Crystal & Symmetry & Method & Reflectivity for light of wavelength 450 nm [%] & Reflectivity for light of wavelength 550 nm [%] & Reflectivity for light of wavelength 633 nm [%] & Reflectivity for light of wavelength 650 nm [%] \\
\hline
La3Pt8Bi & R3m & r2SCAN meta-GGA & 54 & 53 & 53 & 52 \\
Ca2RhPd3Sn4 & P-4m2 & r2SCAN meta-GGA & 48 & 61 & 69 & 69 \\